Calculated properties

Within DFT-PBE, scandium aluminum nitride (Sc6AlN7) in C2/m, monoclinic is found to have a bulk modulus K of 202 GPa.

L10 PtZn in P4/mmm, tetragonal ((001) in-plane biaxial strain of +1%, no out-of-plane cell relaxation) was studied in SevenNet-l3i5 (machine-learned potential), where its lowest zone-centre optic mode frequency (negative when imaginary) equals 126.9 cm-1.

Within rev-vdW-DF2, CsCl-type ruthenium monoaluminide ((111) in-plane biaxial strain of +2%, no out-of-plane cell relaxation) (remark: without LO-TO splitting) is found to have a highest optical phonon frequency at Γ of 300 cm-1.

Experiment gives RbCl (rocksalt, Fm-3m) a bulk modulus of 15.6 GPa (293 K). RbCl in P63/mmc was studied in DFT-PBEsol, where its bulk modulus K equals 13 GPa.

rubidium palladium silver fluoride (Rb2PdAgF6) in Fm-3m, cubic was studied in DFT-PBEsol, where its density of states N(E) averaged over approximately EF ± 0.2 eV equals 0.372 states/eV per atom.

Within LDA+U, a nanosheet of chromium molybdenum oxide (CrMoO6) (+1% in-plane biaxial strain) is found to have a harmonic average of the effective mass of holes over crystal directions of 1.131 m₀, an E(ε) − E(0) of 0.979 meV atom⁻¹ and a mean in-plane stress (σxx + σyy)/2 (negative in compression) of 1.272 N/m.

Within GW (G0W0 from PBE), GaAl2PAs2 in P3m1 (+2% biaxial strain in the (0001) plane, other dimensions held) is found to have a theoretical band gap of 1.83 eV.

iridium platinum palladium silicide (Ir2PtPdSi4) in Pm, monoclinic ((001) plane strained biaxially by +1.6%) was studied in DFT-r2SCAN, where its distance from Pt to its farthest first-shell neighbor equals 2.984 Å and its strain component in the direction normal to (001) equals -1.323 %.

Within DFT-PBEsol, iron gallium boride (Fe3GaB) in Pm-3m, cubic (FM state) is found to have a density of states N(E) averaged over approximately EF ± 0.4 eV of 0.892 states/eV per atom, a DOS spin polarization near EF of -53.79 % and a maximum site-projected spin moment of 1.373 μB.

calcium copper iron fluoride (CaCuFeF6) in P-31c, trigonal was studied in DFT-r2SCAN, where its net spin moment equals 0.00 μB/atom.

PtRu3GeSi3 in Pm was studied in PET-OMat-S (machine-learned potential) (remark: without LO-TO splitting), where its highest optical phonon frequency at Γ equals 406 cm-1.

Experiment gives CrP (Pnma) a density of 5.49 g/cm³ (X-ray). Within DFT-PBEsol, chromium(III) phosphide (CrP) in I4/mmm, tetragonal is found to have a density ρ of 5.056 g cm⁻³, an average nearest-neighbor distance ⟨dNN⟩ of 2.384 Å, a unit-cell edge length a of 3.371 Å, a c lattice constant of 4.795 Å and a P-site bond length averaged over the 6 nearest neighbours of 2.388 Å.

NiPt3Pd2Au2 in Fmm2 was studied in MACE-MPA-0 (machine-learned potential), where its cell volume per atom equals 15.7 Å^3/atom.

Experimentally, SrRuO3 (orthorhombic) has a saturation moment per atom of 0.28 μB (low temperature). tetragonal monostrontium ruthenate in I4/mcm, tetragonal was studied in DFT-PBE, where its net spin moment equals 0.38 μB/atom.

Within DFT-r2SCAN, iron monosilicide (FeSi) in P6_3/mmc, hexagonal (initialized in the wurtzite phase) (remark: doubtful: it includes the strain energy of another functional's geometry) is found to have an E − E(P213) of 549.1 meV atom⁻¹.

titanium vanadium germanide (TiVGe4) in F222, orthorhombic (+1% axial strain in the [010] direction) was studied in DFT-r2SCAN, where its unit-cell edge length a equals 4.921 Å, its lattice parameter b equals 8.592 Å, its c lattice constant equals 8.647 Å, its density ρ equals 7.072 g cm⁻³, its average nearest-neighbor distance ⟨dNN⟩ equals 2.586 Å and its shortest V nearest-neighbour distance equals 2.593 Å.